Calculated properties

compound	space group	case	theory	surface energy [J/m²]
ScAlN2	#156	(11-20) surface plane, film thickness 6.7 Å	PET-OMAD-S (machine-learned potential)	1.54